Computed values

With HISS, we obtain for an As dangling bond (backed by two Ga) near the interface of Al2O3 on As-terminated GaAs(001) (0.7 Å into the GaAs from interface 1, the upper As-terminated (001) face of GaAs against Al2O3, total charge -1, reaction: As-H + H in a bond of the channel → bare As + H2) (remark: one path at one site in one model; the bonds that change differ from those named; the H2 is bound to the site; an end point may not be fully relaxed; more than one step, with one saddle converged; not checked against measurements) an energy of the transition state relative to the neutral dangling bond alone, H2 in the gas and an electron at the conduction edge of GaAs of -0.26 eV.